DFT results

formula & case & functional & remark & result \\
\hline
Si(100) 2×1 with both atoms of every dimer bearing one H & etch step (*Ge)(*Si)(*SiH)SiH + F2(g) → (*Si)(*SiH)SiHF + *GeF (F2 breaking the Si-Ge back bond; Ge in place of one of the site's Si neighbours), in-plane supercell area: 1.18 nm2 & rev-vdW-DF2//r²SCAN+rVV10 & not checked against measurements & reaction energy (from the separated reactants to the product) -5.93 eV \\
a-SiO2 with 4.1 Si-CH3 groups/nm² & etch step (*O)2Si(CH3)2 + HF(g) + HF(g) → (*O)SiF(CH3)2 + *OH + HF(g) (HF breaking the Si-O back bond, with a second HF as the proton's relay), at the Si atom initially bonded to two O (1.64, 1.65 Å) and two C (1.84, 1.85 Å), 1.65 Å bond cleaved, 1.45 nm² surface cell & transition-state theory on rev-vdW-DF2//r²SCAN+rVV10 & r2SCAN+rVV10 missed its lab check on barriers; may include the release of crowding strain; one patch of a glass that a learned potential made; one site of one small amorphous model & log10 of the rate constant of crossing the barrier in s⁻¹ (from the adsorbed state, 25 °C) -5.6; log10 of the rate constant of crossing the barrier in s⁻¹ (from the adsorbed state, 250 °C) 1.6; log10 of the rate constant of crossing the barrier in s⁻¹ (from the adsorbed state, 600 °C) 5.4 \\